Relaxed structures from a DFT study of interstitial O near the interface of SiO2 on Si(001) (model 2)

They can include metastable forms and reference structures, such as a clean host or a free molecule. Learned potentials proposed many of the starting structures, and made any amorphous part.

A periodic cell (H6O85Si167), relaxed in HSE06:
258
Lattice="12.1738 0 0 0 12.1738 0 0.0833 -0.0539 29.9199" pbc="T T T"
H 12.059 8.118 0.085
Si 9.046 6.979 0.367
Si 7.06 10.748 0.568
Si 4.113 5.243 0.698
O 7.799 7.906 0.817
Si 0.952 0.407 0.856
O 8.611 5.56 1.001
Si 10.067 3.007 1.129
O 3.861 6.785 1.107
H 3.521 1.22 1.187
Si 0.024 4.109 1.249
Si 11.151 7.757 1.185
O 2.055 11.425 1.194
Si 4.907 1.748 1.263
Si 10.936 11.64 1.309
O 2.975 9.09 1.924
Si 7.29 8.881 2.038
Si 6.161 0.048 2.237
Si 1.134 2.343 2.32
Si 8.742 4.57 2.294
Si 4.744 3.753 2.397
Si 9.93 1.146 2.511
Si 12.051 6.058 2.521
Si 3.534 7.646 2.452
Si 11.004 9.665 2.529
Si 2.521 10.557 2.494
Si 6.736 4.264 3.57
Si 5.569 8.013 3.559
Si 4.365 11.49 3.637
Si 7.935 0.661 3.661
Si 2.958 3.003 3.698
Si 1.795 6.671 3.742
Si 9.034 9.205 3.674
Si 11.652 1.816 3.897
Si 10.273 5.449 3.871
Si 0.647 10.226 3.873
Si 6.125 6.123 4.918
Si 3.677 1.158 4.987
Si 7.304 2.47 5.016
Si 2.39 4.829 5.073
Si 9.632 7.35 5.072
Si 4.924 9.718 5.056
Si 8.49 11.005 5.055
Si 10.971 3.646 5.191
Si 1.218 8.423 5.199
Si 0.048 12.111 5.154
Si 4.287 5.471 6.322
Si 1.895 0.562 6.431
Si 5.48 1.821 6.363
Si 9.106 3.025 6.445
Si 7.848 6.697 6.421
Si 3.093 9.091 6.43
Si 6.699 10.357 6.426
Si 10.335 11.542 6.425
Si 0.617 4.264 6.506
Si 11.493 7.882 6.451
Si 6.086 0.006 7.749
Si 4.874 3.65 7.723
Si 9.732 1.188 7.777
Si 1.247 2.392 7.782
Si 8.49 4.865 7.773
Si 12.133 6.082 7.827
Si 3.671 7.261 7.753
Si 7.267 8.523 7.776
Si 10.928 9.723 7.79
Si 2.471 10.917 7.785
Si 7.91 0.575 9.113
Si 11.578 1.77 9.121
Si 3.062 3.03 9.119
Si 6.677 4.239 9.127
Si 1.823 6.708 9.122
Si 5.453 7.904 9.131
Si 9.095 9.111 9.123
Si 0.61 10.326 9.115
Si 4.283 11.562 9.121
Si 10.308 5.451 9.156
Si 2.429 4.867 10.449
Si 3.659 1.192 10.483
Si 7.275 2.378 10.46
Si 10.932 3.589 10.458
Si 6.081 6.087 10.47
Si 9.71 7.307 10.48
Si 1.212 8.528 10.5
Si 4.854 9.742 10.479
Si 8.509 10.933 10.482
Si 12.18 12.123 10.504
Si 9.104 2.946 11.798
Si 0.589 4.24 11.772
Si 4.254 5.474 11.807
Si 7.892 6.718 11.834
Si 11.527 7.93 11.834
Si 6.675 10.353 11.823
Si 1.851 0.548 11.853
Si 5.471 1.779 11.854
Si 3.031 9.175 11.852
Si 10.346 11.486 11.852
Si 1.244 2.424 13.101
Si 8.479 4.811 13.064
Si 12.098 6.06 13.101
Si 3.663 7.325 13.126
Si 9.691 1.114 13.182
Si 4.884 3.645 13.152
Si 7.328 8.585 13.192
Si 6.006 12.106 13.238
Si 10.958 9.707 13.301
Si 2.414 10.929 13.327
Si 11.596 1.762 14.391
Si 10.249 5.41 14.427
Si 1.765 6.733 14.35
Si 3.064 3.022 14.469
Si 6.721 4.253 14.494
Si 5.496 7.951 14.483
Si 7.845 0.486 14.555
Si 9.109 9.141 14.67
Si 0.583 10.323 14.732
Si 4.24 11.495 14.729
Si 2.513 4.97 15.637
Si 10.964 3.566 15.694
Si 7.364 2.41 15.791
Si 6.329 6.19 15.776
Si 9.373 7.091 15.835
Si 3.636 1.277 15.945
Si 12.145 0.12 15.961
Si 1.112 8.33 15.951
Si 4.828 9.561 16.079
Si 8.46 10.955 16.112
O 7.841 6.637 16.396
Si 0.581 4.456 16.883
Si 9.35 2.523 17.05
Si 4.185 6.034 16.961
Si 11.438 7.256 17.112
Si 10.097 0.22 17.168
Si 5.542 1.988 17.168
Si 3.168 8.221 17.239
Si 1.755 0.902 17.321
O 12.081 5.815 17.525
Si 6.705 9.975 17.504
O 5.291 3.349 18.023
O 6.008 0.869 18.239
H 2.132 11.945 18.203
Si 1.407 3.002 18.473
O 9.155 3.267 18.507
Si 4.217 4.402 18.618
O 11.263 7.968 18.552
O 2.936 8.543 18.836
O 2.858 3.582 18.951
Si 5.999 11.624 18.995
O 9.966 10.138 19.118
Si 7.206 8.421 19.312
Si 10.512 11.64 19.338
O 6.163 7.158 19.389
O 8.757 7.891 19.438
Si 10.203 8.615 19.556
O 4.518 11.419 19.623
O 0.438 3.025 19.774
O 12.076 11.706 19.81
O 4.768 4.977 20.021
Si 8.855 3.182 20.085
O 7.071 11.671 20.214
O 7.89 1.944 20.438
Si 2.869 8.375 20.445
Si 5.287 6.409 20.547
H 6.932 9.211 20.533
O 9.657 0.058 20.581
O 8.035 4.488 20.581
O 2.318 0.111 20.787
O 10.244 2.991 20.887
O 4.007 7.322 20.935
O 1.381 7.937 20.896
Si 8.133 0.442 20.969
O 10.916 8.63 20.995
Si 3.621 11.32 20.959
Si 0.735 -0.006 21.134
O 3.164 9.79 21.145
Si 11.823 2.821 21.161
O 0.092 1.362 21.695
Si 12.172 7.934 21.74
O 6.244 6.026 21.8
O 11.718 6.404 21.926
Si 7.317 4.827 21.992
O 4.513 11.722 22.235
O 12.203 3.868 22.313
O 0.652 11.056 22.273
H 7.967 0.324 22.419
O 6.686 3.525 22.709
O 8.633 5.34 22.848
Si 12.055 5.294 23.029
O 0.162 8.698 23.165
Si 0.127 10.268 23.56
O 5.177 1.568 23.678
O 1.278 5.704 23.709
Si 4.703 0.031 23.759
O 10.802 10.8 23.851
Si 6.26 2.7 24.038
O 10.989 5.343 24.235
O 8.34 5.353 24.252
O 3.287 12.011 24.519
O 5.814 11.36 24.555
O 7.531 1.967 24.733
O 1.107 10.54 24.823
O 8.297 10.669 24.808
O 5.656 6.368 24.932
O 9.82 3.178 24.987
O 5.558 3.732 25.048
Si 9.71 4.788 24.997
O 6.474 8.859 24.976
O 3.318 5.199 25.088
Si 9.813 11.107 25.086
Si 1.733 5.368 25.209
O 9.757 0.541 25.33
Si 6.812 10.389 25.35
Si 8.948 1.927 25.519
Si 4.846 5.092 25.498
Si 2.499 11.014 25.51
O 1.072 3.941 25.641
Si 6.166 7.57 25.879
O 3.419 9.733 25.88
O 1.309 6.588 26.195
O 10.38 10.158 26.262
O 9.522 5.391 26.479
O 2.964 2.414 26.704
O 7.494 7.139 26.694
Si 1.431 2.896 26.829
O 0.514 1.538 26.858
O 4.984 7.921 26.927
O 2.202 11.729 26.923
O 6.704 10.573 26.975
O 8.688 2.172 27.09
O 4.891 5.156 27.112
H 3.686 2.72 27.256
Si 3.828 8.985 27.266
Si 8.384 6.023 27.442
O 12.1 8.504 27.529
Si 1.161 7.418 27.581
Si 11.192 9.862 27.614
Si 0.962 0.214 27.71
O 7.41 4.812 27.915
O 2.52 8.259 27.873
O 12.061 11.201 27.89
O 5.507 2.923 28.14
O 1.131 3.703 28.181
Si 5.857 4.511 28.212
O 5.521 0.29 28.3
O 4.481 10.029 28.33
Si 5.877 10.87 28.366
O 9.325 0.142 28.56
Si 8.871 1.693 28.605
O 9.14 6.72 28.68
O 0.985 6.295 28.75
O 10.065 9.782 28.799
Si 5.878 1.657 29.094
O 1.309 0.728 29.209
Si 1.325 4.799 29.328
O 7.467 1.756 29.396
O 9.864 2.652 29.442
O 5.494 5.139 29.644
Si 9.439 11.074 29.629
O 2.89 4.707 29.789

A periodic cell (H6O85Si167), relaxed in HSE06:
258
Lattice="12.1738 0 0 0 12.1738 0 0.0833 -0.0539 29.9199" pbc="T T T"
H 12.05 8.157 0.084
Si 9.009 6.957 0.302
Si 7.009 10.746 0.578
Si 4.094 5.253 0.713
O 7.788 7.913 0.771
Si 0.925 0.405 0.857
O 8.583 5.56 0.988
Si 10.043 3.006 1.137
O 3.888 6.805 1.107
Si 11.12 7.75 1.148
H 3.508 1.226 1.199
O 2.037 11.428 1.188
Si 4.894 1.756 1.264
Si 12.173 4.095 1.262
Si 10.904 11.636 1.301
O 2.979 9.1 1.92
Si 7.282 8.865 2.016
Si 6.142 0.056 2.244
Si 1.122 2.336 2.324
Si 8.726 4.58 2.288
Si 4.733 3.758 2.404
Si 9.918 1.143 2.518
Si 12.036 6.066 2.503
Si 3.535 7.656 2.451
Si 10.984 9.654 2.51
Si 2.508 10.562 2.489
Si 6.729 4.266 3.572
Si 5.571 8.011 3.557
Si 4.352 11.494 3.64
Si 7.926 0.659 3.664
Si 2.95 3 3.7
Si 1.787 6.673 3.725
Si 9.023 9.197 3.662
Si 11.644 1.811 3.901
Si 10.266 5.455 3.861
Si 0.632 10.218 3.858
Si 6.128 6.125 4.92
Si 3.678 1.161 4.99
Si 7.307 2.473 5.016
Si 8.492 10.999 5.048
Si 2.388 4.834 5.064
Si 9.633 7.351 5.069
Si 4.933 9.722 5.051
Si 0.049 12.105 5.149
Si 10.973 3.651 5.184
Si 1.221 8.424 5.189
Si 4.29 5.471 6.316
Si 1.898 0.559 6.428
Si 5.487 1.821 6.363
Si 9.114 3.026 6.443
Si 7.856 6.696 6.421
Si 11.501 7.881 6.446
Si 3.101 9.089 6.419
Si 6.708 10.356 6.424
Si 10.34 11.537 6.421
Si 0.621 4.266 6.501
Si 6.104 0.007 7.746
Si 4.887 3.652 7.719
Si 3.683 7.261 7.746
Si 9.748 1.189 7.773
Si 1.26 2.393 7.775
Si 8.505 4.866 7.773
Si 12.146 6.085 7.825
Si 7.284 8.524 7.775
Si 10.945 9.723 7.788
Si 2.488 10.916 7.779
Si 7.931 0.574 9.112
Si 11.598 1.769 9.117
Si 3.078 3.03 9.113
Si 6.694 4.236 9.124
Si 1.84 6.71 9.117
Si 5.47 7.899 9.124
Si 9.117 9.109 9.123
Si 0.632 10.324 9.112
Si 4.303 11.558 9.114
Si 10.326 5.452 9.156
Si 2.455 4.871 10.444
Si 3.688 1.191 10.474
Si 7.301 2.378 10.46
Si 10.958 3.589 10.455
Si 6.109 6.086 10.466
Si 9.739 7.309 10.484
Si 1.241 8.53 10.5
Si 4.879 9.737 10.47
Si 8.539 10.934 10.481
Si 0.039 12.123 10.501
Si 1.89 0.546 11.848
Si 9.136 2.941 11.797
Si 0.619 4.242 11.766
Si 4.284 5.478 11.802
Si 7.923 6.715 11.833
Si 11.562 7.931 11.838
Si 6.702 10.344 11.811
Si 10.384 11.483 11.849
Si 5.497 1.777 11.852
Si 3.065 9.174 11.853
Si 1.29 2.428 13.089
Si 4.914 3.651 13.146
Si 8.524 4.809 13.061
Si 12.147 6.062 13.104
Si 3.708 7.329 13.131
Si 9.736 1.111 13.182
Si 7.362 8.585 13.188
Si 6.035 12.094 13.223
Si 11.001 9.709 13.306
Si 2.461 10.932 13.328
Si 11.656 1.758 14.382
Si 10.301 5.404 14.425
Si 1.82 6.726 14.358
Si 7.881 0.456 14.53
Si 3.098 3.037 14.471
Si 6.757 4.254 14.479
Si 5.539 7.96 14.495
Si 9.146 9.132 14.663
Si 0.638 10.322 14.733
Si 4.285 11.499 14.739
Si 7.403 2.387 15.737
Si 11.048 3.569 15.688
Si 2.565 4.977 15.671
Si 6.382 6.19 15.772
Si 9.423 7.085 15.828
Si 3.688 1.298 15.938
Si 12.214 0.122 15.958
Si 1.176 8.329 15.95
Si 4.878 9.57 16.109
Si 8.494 10.938 16.108
O 7.894 6.631 16.391
Si 9.406 2.476 16.948
Si 0.634 4.476 16.936
Si 4.26 6.042 16.981
Si 10.152 0.194 17.128
Si 5.602 2.012 17.149
Si 11.491 7.277 17.098
Si 1.818 0.925 17.326
Si 3.226 8.212 17.263
O 12.115 5.837 17.561
Si 6.754 9.985 17.551
O 5.434 3.391 17.997
O 6.002 0.878 18.226
H 2.194 11.971 18.213
O 9.174 3.191 18.403
Si 1.538 3.027 18.505
O 11.321 8.083 18.489
Si 4.369 4.425 18.647
O 3.013 3.586 18.93
O 2.99 8.48 18.871
Si 6.025 11.658 19.022
O 9.931 10.187 19.162
Si 10.506 11.685 19.334
O 8.837 7.888 19.416
Si 7.295 8.447 19.376
Si 10.254 8.661 19.529
O 6.26 7.198 19.573
O 4.544 11.397 19.635
O 12.064 11.729 19.823
O 0.685 3.037 19.878
Si 9.009 3.208 19.99
O 4.944 4.958 20.063
O 8.415 4.722 20.29
O 7.054 11.825 20.265
O 9.641 0.168 20.534
O 7.938 2.126 20.517
Si 2.925 8.31 20.481
H 7.113 9.304 20.571
O 10.407 2.922 20.714
Si 5.382 6.383 20.677
O 2.322 0.022 20.802
O 1.432 7.903 20.94
Si 8.145 0.589 20.988
O 4.039 7.241 20.993
O 10.987 8.672 20.954
Si 3.648 11.268 20.968
Si 11.939 2.803 21.17
O 3.238 9.728 21.168
Si 0.74 12.13 21.156
O 0.166 1.346 21.737
O 8.641 4.856 21.703
Si 12.19 7.917 21.723
O 11.692 6.391 21.824
O 6.256 6.047 22.011
O 4.523 11.688 22.249
O 0.596 11.014 22.286
H 8.017 0.453 22.44
O 12.163 3.857 22.354
Si 7.272 4.948 22.626
O 6.546 3.512 22.829
Si 11.887 5.305 22.986
O 0.108 8.658 23.169
Si 12.205 10.23 23.56
O 4.984 1.56 23.726
Si 4.601 -0.001 23.779
O 1.024 5.769 23.789
O 10.696 10.758 23.826
O 8.004 5.306 24.029
O 10.648 5.371 24.004
Si 6.067 2.668 24.133
O 3.16 11.931 24.468
O 5.719 11.385 24.623
O 9.519 3.216 24.822
Si 9.368 4.83 24.786
O 8.197 10.611 24.819
O 7.295 1.908 24.876
O 0.97 10.513 24.853
O 5.48 6.359 24.982
O 6.298 8.861 24.983
O 5.362 3.728 25.114
O 3.129 5.211 25.088
Si 9.706 11.107 25.057
O 9.61 0.551 25.237
Si 1.546 5.396 25.25
Si 6.708 10.372 25.374
Si 8.799 1.934 25.487
Si 4.644 5.092 25.546
Si 2.372 10.994 25.511
O 0.867 3.977 25.68
Si 5.999 7.58 25.904
O 3.285 9.723 25.924
O 1.191 6.621 26.248
O 9.305 5.455 26.278
O 10.306 10.22 26.265
O 2.844 2.469 26.554
O 7.342 7.188 26.708
Si 1.316 2.913 26.821
O 0.392 1.562 26.898
O 2.101 11.773 26.895
O 4.836 7.92 26.971
O 6.628 10.534 27.002
O 8.734 2.207 27.073
H 3.554 2.604 27.186
O 4.692 5.155 27.159
Si 3.703 9.002 27.319
Si 8.249 6.026 27.361
Si 1.051 7.438 27.636
O 11.986 8.516 27.552
Si 11.1 9.887 27.619
Si 0.873 0.231 27.72
O 7.271 4.804 27.804
O 2.397 8.293 27.949
O 11.988 11.208 27.922
O 5.397 2.906 28.116
O 1.146 3.701 28.203
Si 5.735 4.497 28.185
O 5.477 0.285 28.307
O 4.39 10.051 28.358
Si 5.806 10.86 28.388
O 9.263 0.159 28.565
Si 8.843 1.72 28.59
O 9.057 6.647 28.616
O 0.898 6.29 28.786
O 9.969 9.795 28.797
Si 5.83 1.666 29.079
O 1.27 0.733 29.209
O 7.42 1.812 29.34
Si 1.287 4.801 29.352
O 9.835 2.657 29.451
O 5.46 5.111 29.642
Si 9.372 11.093 29.637
O 2.846 4.745 29.833

A periodic cell (H6O85Si167, charge -1, net moment 1 μB), relaxed in HSE06:
258
Lattice="12.1738 0 0 0 12.1738 0 0.0833 -0.0539 29.9199" pbc="T T T"
H 12.114 8.142 0.086
Si 9.065 6.934 0.259
Si 7.019 10.742 0.512
O 7.876 7.98 0.639
Si 4.098 5.237 0.673
Si 0.928 0.397 0.828
Si 10.027 3.021 1.086
O 8.533 5.651 1.089
O 3.868 6.781 1.09
Si 11.155 7.744 1.127
H 3.513 1.21 1.22
Si 4.902 1.74 1.248
Si 12.175 4.104 1.208
O 2.036 11.42 1.18
Si 10.905 11.634 1.275
Si 7.319 8.853 1.924
O 2.978 9.087 1.918
Si 6.156 0.035 2.21
Si 1.116 2.34 2.29
Si 8.723 4.578 2.293
Si 4.73 3.747 2.38
Si 3.54 7.638 2.432
Si 9.916 1.154 2.483
Si 12.041 6.052 2.49
Si 10.995 9.65 2.488
Si 2.513 10.554 2.475
Si 5.597 7.993 3.506
Si 7.928 0.648 3.639
Si 6.722 4.245 3.567
Si 9.026 9.177 3.624
Si 4.364 11.484 3.618
Si 2.946 2.994 3.679
Si 1.791 6.661 3.718
Si 0.635 10.213 3.846
Si 11.642 1.809 3.874
Si 10.278 5.434 3.861
Si 6.126 6.117 4.903
Si 3.673 1.152 4.972
Si 7.301 2.453 5.007
Si 4.941 9.7 5.019
Si 8.491 10.983 5.02
Si 2.389 4.823 5.059
Si 9.633 7.341 5.052
Si 0.044 12.102 5.13
Si 10.977 3.635 5.182
Si 1.219 8.416 5.179
Si 4.288 5.469 6.312
Si 1.892 0.554 6.416
Si 5.477 1.813 6.357
Si 9.107 3.018 6.435
Si 7.852 6.694 6.41
Si 11.495 7.877 6.438
Si 3.104 9.082 6.405
Si 6.703 10.35 6.407
Si 10.332 11.53 6.404
Si 0.621 4.258 6.5
Si 6.089 -0.002 7.742
Si 4.88 3.649 7.717
Si 3.677 7.26 7.747
Si 9.736 1.18 7.766
Si 1.254 2.385 7.776
Si 8.498 4.863 7.766
Si 12.139 6.08 7.822
Si 7.276 8.522 7.77
Si 10.935 9.72 7.782
Si 2.48 10.909 7.771
Si 7.916 0.573 9.11
Si 11.584 1.767 9.116
Si 3.069 3.029 9.117
Si 6.685 4.239 9.125
Si 1.83 6.708 9.121
Si 5.461 7.908 9.131
Si 9.105 9.112 9.124
Si 0.619 10.324 9.111
Si 4.286 11.561 9.12
Si 10.315 5.452 9.155
Si 3.667 1.194 10.49
Si 7.286 2.379 10.461
Si 10.942 3.589 10.458
Si 2.44 4.867 10.452
Si 6.098 6.091 10.472
Si 9.723 7.31 10.488
Si 1.223 8.529 10.504
Si 4.865 9.747 10.487
Si 8.523 10.937 10.488
Si 12.194 12.124 10.507
Si 9.116 2.95 11.805
Si 0.598 4.243 11.779
Si 4.271 5.477 11.809
Si 7.907 6.723 11.848
Si 11.541 7.934 11.849
Si 6.689 10.362 11.834
Si 1.857 0.558 11.868
Si 5.483 1.782 11.862
Si 3.04 9.181 11.863
Si 10.362 11.495 11.863
Si 1.245 2.435 13.127
Si 8.499 4.813 13.08
Si 12.12 6.063 13.118
Si 3.686 7.33 13.132
Si 9.71 1.126 13.2
Si 4.901 3.652 13.163
Si 7.346 8.597 13.208
Si 10.978 9.718 13.318
Si 2.428 10.94 13.343
Si 6.028 12.118 13.258
Si 11.597 1.786 14.436
Si 10.271 5.413 14.449
Si 1.798 6.734 14.363
Si 3.078 3.036 14.482
Si 6.739 4.257 14.513
Si 5.513 7.961 14.5
Si 7.869 0.506 14.581
Si 9.128 9.164 14.69
Si 4.261 11.498 14.747
Si 0.599 10.345 14.759
Si 2.542 4.979 15.671
Si 7.393 2.428 15.831
Si 10.971 3.588 15.763
Si 6.354 6.2 15.789
Si 9.399 7.106 15.842
Si 3.655 1.288 15.949
Si 12.15 0.146 16.008
Si 1.158 8.342 15.955
Si 4.856 9.566 16.111
Si 8.481 10.981 16.145
O 7.868 6.647 16.402
Si 0.61 4.479 16.932
Si 4.226 6.036 16.997
Si 11.48 7.284 17.1
Si 10.098 0.268 17.229
Si 5.556 1.99 17.18
Si 9.342 2.591 17.16
Si 1.785 0.931 17.341
Si 3.204 8.214 17.281
Si 6.741 9.974 17.537
O 12.109 5.847 17.558
O 5.328 3.353 18.034
O 5.983 0.853 18.245
H 2.163 11.976 18.226
Si 1.469 3.026 18.515
O 11.329 8.074 18.497
O 9.107 3.36 18.607
Si 4.29 4.418 18.673
O 2.973 8.491 18.884
O 2.915 3.618 18.995
Si 6.006 11.618 19.022
O 9.945 10.162 19.159
Si 7.29 8.414 19.34
O 8.839 7.864 19.399
Si 10.495 11.662 19.392
O 6.248 7.16 19.462
Si 10.258 8.638 19.542
O 4.529 11.37 19.64
O 0.521 2.996 19.822
O 12.065 11.727 19.831
O 4.899 4.961 20.061
Si 8.899 3.212 20.215
O 7.066 11.709 20.241
O 7.896 1.982 20.491
Si 2.93 8.312 20.5
O 9.64 0.066 20.636
Si 5.404 6.386 20.634
H 7.08 9.231 20.554
O 2.326 0.026 20.799
O 10.325 2.874 20.882
O 8.256 4.506 20.936
Si 8.119 0.474 21.02
O 4.084 7.27 20.976
O 1.443 7.874 20.956
O 10.992 8.631 20.962
Si 3.648 11.267 20.991
Si 11.895 2.776 21.202
O 3.221 9.732 21.189
Si 0.749 12.119 21.165
Si 12.201 7.896 21.75
O 0.178 1.332 21.753
O 6.369 6.04 21.884
O 11.702 6.372 21.875
O 12.225 3.851 22.333
Si 7.377 4.821 22.285
O 0.609 10.984 22.269
O 4.532 11.707 22.252
H 7.935 0.348 22.464
O 6.565 3.486 22.716
Si 12.005 5.286 23.021
O 0.127 8.651 23.181
O 8.338 5.192 23.523
O 4.935 1.655 23.647
Si 12.208 10.228 23.561
O 1.204 5.738 23.712
Si 4.587 0.088 23.772
O 10.696 10.75 23.788
Si 6.081 2.707 24.055
O 10.858 5.318 24.138
O 3.139 11.986 24.438
Si 9.426 4.815 24.663
O 8.175 10.68 24.733
O 5.744 11.61 24.658
O 7.318 1.926 24.772
O 9.564 3.197 24.78
O 0.967 10.545 24.842
O 5.776 6.329 24.901
O 6.039 9.076 24.891
O 7.937 7.794 25.048
Si 9.692 11.103 25.012
O 5.423 3.76 25.061
O 3.301 5.373 25.085
O 9.636 0.554 25.191
Si 1.711 5.413 25.199
Si 6.68 10.47 25.307
Si 8.807 1.929 25.423
Si 4.834 5.197 25.506
Si 2.396 10.999 25.479
O 1.12 3.945 25.596
Si 6.375 7.643 25.723
O 3.304 9.723 25.813
O 9.121 5.437 26.122
O 1.187 6.587 26.184
O 10.304 10.226 26.226
O 2.93 2.354 26.74
O 4.954 7.874 26.707
O 0.474 1.574 26.847
Si 1.424 2.909 26.804
O 2.142 11.743 26.887
O 8.708 2.173 27.017
O 6.719 10.627 26.952
O 4.833 5.151 27.124
O 7.188 7.079 27.106
Si 3.841 8.905 27.122
H 3.698 2.746 27.165
Si 8.25 5.938 27.399
O 12.073 8.552 27.5
Si 1.126 7.447 27.551
Si 11.14 9.897 27.556
Si 0.916 0.236 27.679
O 2.519 8.224 27.798
O 7.39 4.637 27.914
O 11.998 11.239 27.863
O 5.392 2.892 28.12
O 1.111 3.751 28.136
Si 5.812 4.473 28.183
O 4.471 9.958 28.22
O 5.412 0.25 28.307
Si 5.824 10.839 28.301
O 9.31 0.159 28.533
Si 8.827 1.702 28.536
O 9.219 6.456 28.615
O 0.952 6.332 28.744
O 10.029 9.789 28.76
Si 5.808 1.629 29.048
O 1.276 0.729 29.188
O 7.406 1.729 29.297
Si 1.299 4.832 29.293
O 9.791 2.665 29.412
O 5.48 5.09 29.637
Si 9.4 11.079 29.583
O 2.852 4.723 29.793
